Calculated properties

r2SCAN ΔSCF on r2SCAN+rVV10 geometries gives an N atom (in H7NSi3; bonded to 3 Si, and to Si of the surface) of reacted trisilylamine (split into H7NSi3 (on Ni and Si), H (on Si) and H (on Ni)) on pristine (010) facet of Pnma NiSi (smallest lattice constant b) (coverage 0.89 per nm²) (remark: its lab check passed, but had no case like this; the thin slab distorts; the surface is metastable, as it has a lower form; other products may be lower) a N 1s BE (vs. E_F, one-point calibration to experiment) of 398.41 eV.

HSE06 ΔSCF on r2SCAN+rVV10 geometries predicts that an N atom (in C4H12NO3Si; bonded to 2 C and Si; accepting an H bond from O) of the adsorbed product of the step O-SiMe2(NMe2)* + O3 → O-SiMe(NMe2)(CH2-OOOH)* (earlier: SiMe2(NMe2)2 binds at O-H and loses NMe2 as HNMe2) on α-cristobalite SiO₂(101) with 4.9 Q³ silanols/nm² (coverage 0.61 per nm²) (remark: its lab check passed, but had no case like this; the product may have lower forms) has a N 1s binding energy (referenced to the vacuum level of the adsorbate-free surface, calibrated to one measured line) of 404.56 eV.

RPBE ΔSCF on r2SCAN+rVV10 geometries gives a surface N atom (bonded to 5 Ti, and to Si of the adsorbate; 0.2 Å above the adsorbate-free surface's top heavy atom) beside intact adsorbed SiHCl3 on bare TiN(100) (coverage 0.86 per nm²) (remark: its lab check passed, but had no case like this; at best metastable, as a reacted form is lower) a N 1s BE (vs. E_F, one-point calibration to experiment) of 397.60 eV and a N 1s BE shift from the substrate signal of 0.38 eV.

PBEsol ΔSCF on r2SCAN+rVV10 geometries predicts that an N atom (in C2H6N; bonded to 2 C, and to 2 Mo of the surface) of the adsorbed product of the step SiMe3* → SiMe2* + Me* (earlier: SiMe3(NMe2) dissociates at its bond to NMe2) on clean Mo(110) surface (coverage 0.89 per nm²) (remark: its lab check passed, but had no case like this; the product may have lower forms) has a N 1s BE (vs. E_F, one-point calibration to experiment) of 398.65 eV.

RPBE ΔSCF on r2SCAN+rVV10 geometries predicts that an N atom (bonded to 2 H and C, and to Ru of the surface) of intact adsorbed tBuNH2 on bare (110) face of RuAl (coverage 1.00 per nm²) (remark: its lab check passed, but had no case like this) has a N 1s BE (vs. E_F, one-point calibration to experiment) of 399.76 eV.

r2SCAN ΔSCF on r2SCAN+rVV10 geometries gives an N atom (in N2; bonded to N, and to Ir of the surface) of reacted N2O (split into N2 (on Ir) and O (on Ir)) on Ir(111)-(2×2) with 0.25 ML of O in fcc sites (coverage 0.98 per nm²) (remark: other products may be lower) a N 1s BE (vs. E_F, one-point calibration to experiment) of 400.59 eV.

r2SCAN ΔSCF on r2SCAN+rVV10 geometries gives an N atom (in C8H22MoN4; bonded to 2 C and Mo, and to W of the surface; N-C 1.45 to 1.47 Å, N-Mo 2.20 Å, N-surface W 2.12 Å) of reacted Mo(NMe2)4 (split into C8H22MoN4 (on W) and 2 × H (on W)) on bare W(110) (coverage 0.88 per nm²) (remark: its lab check passed, but had no case like this; other products may be lower) a N 1s BE (vs. E_F, one-point calibration to experiment) of 398.63 eV.

r2SCAN ΔSCF on r2SCAN+rVV10 geometries predicts that a surface N atom (bonded to 2 Si, and to Zr of the adsorbate; 1.4 Å below the adsorbate-free surface's top heavy atom) beside the adsorbed product of the step N-ZrCl3* + NH3 → N-ZrCl2(NH2)* + HCl (earlier: ZrCl4 binds at N-H and loses Cl as HCl) on β-Si₃N₄(0001) slab terminated by 6.0 NH₂ and 6.0 NH per square nanometer of surface (coverage 0.67 per nm²) (remark: its lab check passed, but had no case like this; the product may have lower forms) has a N 1s binding energy (referenced to the vacuum level of the adsorbate-free surface, calibrated to one measured line) of 399.68 eV, a N 1s BE shift from the substrate signal of -0.74 eV, an initial-state contribution to the substrate-referenced nitrogen 1s binding-energy shift of -0.53 eV and a final-state (screening) contribution to the N 1s binding energy shift from the substrate line of -0.21 eV.

HSE06 ΔSCF on r2SCAN+rVV10 geometries predicts that a surface N atom (bonded to H and 3 Al; 1.6 Å below the surface's top heavy atom; one of 6 alike) of AlN(10-10), with one F on each top Al and one H on each top N (remark: its lab check passed, but had no case like this) has a N 1s XPS binding energy on the vacuum scale with single-line experimental calibration of 404.71 eV and a N 1s BE shift from the substrate signal of 1.14 eV.

PBEsol ΔSCF on r2SCAN geometries gives an N atom (bonded to 5 Ti at 2.13 to 2.21 Å and 1 Zr at 2.25 Å; in the electrode's outer plane) in a stack of TiN(001)/a-ZrO₂/TiN(001) stack (remark: atoms' shifts narrowly missed their lab check; one small model of the interface; the stack has a lower, rebuilt form) a N 1s BE (vs. E_F, calibrated to one measured line) of 397.35 eV, a N 1s core-level shift relative to the mean binding energy inside the electrode of -0.04 eV, a N 1s core-level shift in the initial-state approximation, referenced to the mean line inside the electrode of -0.03 eV and a N 1s BE shift due to final-state effects, relative to the mean BE inside the electrode of -0.01 eV.

HSE06 ΔSCF on r2SCAN+rVV10 geometries gives an N atom (in C8H25HfN4; bonded to 2 C and Hf, and to Ti of the surface) of reacted Hf(NMe2)4 (turned into C8H25HfN4 (with H from the slab, on O and Ti)) on hydroxylated (001) face of anatase-phase TiO₂ bearing 4.7 terminal OH groups per square nanometer (coverage 0.78 per nm²) (remark: its lab check passed, but had no case like this; the real surface's full reconstruction is left out; other products may be lower) a N 1s binding energy (referenced to the vacuum level of the adsorbate-free surface, calibrated to one measured line) of 403.30 eV.

PBEsol ΔSCF on r2SCAN+rVV10 geometries gives an N atom (bonded to 2 C and Sn; N-C 1.45 Å, N-Sn 2.04 Å) of intact adsorbed Sn(NMe2)4 on bare Si(100) in the p(2×2) buckled-dimer reconstruction (coverage 0.85 per nm²) (remark: its lab check passed, but had no case like this; at best metastable, as a reacted form is lower) a N 1s binding energy (referenced to the vacuum level of the adsorbate-free surface, calibrated to one measured line) of 403.34 eV.